[PBEsol ΔSCF on r²SCAN+rVV10 geometries] bare Ru(0001) surface, Si atom (in Cl3Si; bonded to 3 Cl, and to 2 Ru of the surface) of reacted SiCl4 (split into Cl3Si (on Ru) and Cl (on Ru)), coverage 0.99 per nm² (remark: its lab check passed, but had no case like this; other products may be lower): silicon 2p3/2 electron binding energy below the Fermi level after calibration against a single experimental peak = 101.34 eV
[transition-state theory on r²SCAN+rVV10] amorphous Si3N4 surface with 4.3 NH2 nm⁻² and 4.3 NH nm⁻², reaction [C3H4F3S]* + MoCl5 → Cl* + [C3H4F3S]MoCl4 at a full inhibitor layer of CF3C2H4SH (bound by CF3C2H4SH + NH2* → C3H4SF3* + NH3; 3.4 per nm²), 1.16 nm² cell, gas at 10 Pa (remark: not checked against measurements; an unconfirmed saddle; its edge-sharing tetrahedra may be unusually reactive; one patch of a glass that a learned potential made; the separated products may be too high; the slab has a lower form; with estimated vibrations): base-10 logarithm of the per-site net rate in s⁻¹ at 250 °C, assuming no competing reactions = -9.3, base-10 logarithm of the per-site net rate in s⁻¹ at 400 °C, assuming no competing reactions = -7.7, base-10 logarithm of the per-site net rate in s⁻¹ at 550 °C, assuming no competing reactions = -6.6